DFT results

Crystal  Symmetry  Case  Theory  Mean electron effective mass [m_e]
YBe2N2Cl  P-6m2  biaxially strained by -0.8% in the (0001) plane  GLLB-SC  1.14
GaIn2N3  I4/mmm  in the Sc2GaN3 lattice  WC  0.26
AlGaPSb  P3m1  -  r²SCAN  0.21
Sn2ZrBa3O9  P4/mmm  -  r²SCAN  0.28